TaTe₄I (P-1, No. 2) by r2SCAN+D3(BJ) -> volume 32.4 Å³ per atom
Ni₃PtSi₄ (P2₁/m, No. 11), Sb-on-Si substitution (next to 6 Ni and 2 Si), 1/16 substitution by r2SCAN+SOC -> density of states within about 0.4 eV of the Fermi level 0.305 states/eV per atom
potassium hexabromoosmate (C2/m, No. 12), (001) surface plane, 11.9 Å thick by optPBE-vdW -> net moment 0.22 μB per atom
PdTlF₃ (Pm-3m, No. 221), In-on-Tl substitution, 1/8 substitution by DFT (PBEsol) -> density of states within about 0.4 eV of the Fermi level 0.270 states/eV per atom
Al₆Ag (I4/mmm, No. 139), (101) surface plane, 8.6 Å thick by DFT (r2SCAN) -> density of states within about 0.2 eV of the Fermi level 0.394 states/eV per atom
Cd₂Ag₃CuGe₂S₄Se₄ (C2, No. 5) by DFT (PBEsol) -> volume 23.1 Å³ per atom
Ga3Al3PAs5 (P1), Si substituting for As (site 2 of 5), 1 in 10 by PET-OMat-S (machine-learned potential) -> substitution energy 1.64 eV
Al₂IrTi, slab cut parallel to the (100) plane, thickness ≈ 8 Å, Pt substituted for the outermost Al by hybrid DFT (HSE06) -> density of states within about 0.2 eV of the Fermi level 0.324 states/eV per atom
Cu₅CoY₆ (Immm, No. 71), (001) surface plane, 7.2 Å thick by r2SCAN+rVV10 -> calculated band gap 0.00 eV
Pt2Ni2Cu2Al9 (P3m1), neutral Ni interstitial, 45-atom cell, from the pure elements by SevenNet-0 (machine-learned potential) -> defect formation energy -0.73 eV
BiTeO₄ (Cc, No. 9), neutral Te vacancy defect (3-fold site), 24-atom supercell, referenced to the pure elements by LAK (remark: doubtful: it includes the strain energy of another functional's geometry) -> defect formation energy 6.69 eV
BiMgRb (P4/nmm, No. 129), Sb-on-Bi substitution, 1/8 substitution by DFT (PBEsol) -> calculated widest gap near the Fermi level 0.459 eV, calculated gap between filled and empty levels 0.459 eV
Fe₂MnF₈ (I-42m, No. 121), (101) surface plane, 4.3 Å thick by hybrid DFT (HSE06) (remark: not the ground state) -> surface energy 0.41 J/m²
PdNi2B (Cmcm) by PET-OMat-S (machine-learned potential) -> bulk modulus 200 GPa
Au7Cd3 (C2/m) by DFT (r2SCAN) -> energy of formation -0.16 eV per atom
Y₃LaCa₃Te₈ (R-3m, No. 166), neutral Ca vacancy defect, 30-atom supercell, referenced to the pure elements by DFT (PBEsol) -> defect formation energy 2.04 eV
Al₄CuRu₄Nb (Amm2, No. 38) by r2SCAN+SOC -> density of states within about 0.2 eV of the Fermi level 0.316 states/eV per atom
Ti₂LaKO₆ (Imm2, No. 44), N-on-O substitution (site 2 of 3), 1/24 substitution by DFT (r2SCAN) -> lattice constant a 5.513 Å, lattice constant b 7.829 Å, lattice constant c 5.543 Å, mean distance from the doped site to its 2 nearest neighbours 2.012 Å, change in volume per atom 0.512 %
vanadium dioxide (Cmcm, No. 63) by WC -> calculated band gap 0.00 eV [experimental value: VO2 (P21/c): band gap = 0.7 eV (300 K)]
Al3GaTe2Se2 (Cm) by rev-vdW-DF2 -> mean electron mass 0.14 electron masses
PdIrCs₂O₆ (P-3m1, No. 164), neutral Cs self-interstitial, 30-atom supercell, referenced to the pure elements by DFT (r2SCAN) (remark: not the ground state) -> defect formation energy 0.07 eV
PtAuAg10 (Cm) by EAM (force field) -> bulk modulus 107 GPa
ordered Sn₁.₅Ge₀.₅SiN₄ (R3m, No. 160), neutral N vacancy defect (next to 1 Ge), 28 atoms per supercell by DFT (r2SCAN) -> largest shift of a host atom 0.103 Å
ordered AgTe₀.₅S₀.₅ (Cmc2₁, No. 36), (100) surface plane, 8.9 Å thick by DFT (PBEsol) -> ionization potential 4.89 eV